DFT results

Q: What does r2SCAN+rVV10 give for Ta$_{2}$TeSe$_{2}$ (P2$_{1}$/m)?
A: The bulk modulus is 81 GPa.

Task: estimate the r2SCAN+D4 result for Pt2S3 (R-3m).
Answer: volume 18.2 Å³/atom

Q: What does r²SCAN give for Ru$_{3}$Sr$_{2}$O$_{10}$ (P$\bar{1}$)?
A: The formation energy is -1.64 eV/atom.

Q: What does r²SCAN give for the (11-22) surface of Zr5Sn3Si (P63/mcm)?
A: The surface energy is 1.61 J/m2.

Q: What does r²SCAN give for NaBrO2 (P2_1/c)?
A: The formation energy is -0.60 eV/atom.

Task: estimate the the study of doping limits (r2SCAN, against HSE06's band edges) result for ZrSi2O6 (C2/c).
Answer: p-type doping limit above the valence-band top 1.21 eV

Q: What does r²SCAN give for the (011) surface plane of Cr$_{2}$Li$_{2}$O$_{7}$ (C2/c) (spin-paired calculation)?
A: The ionization potential is 8.38 eV.

Task: estimate the r²SCAN result for MgHf2N3 (Immm).
Answer: volume 11.2 Å³/atom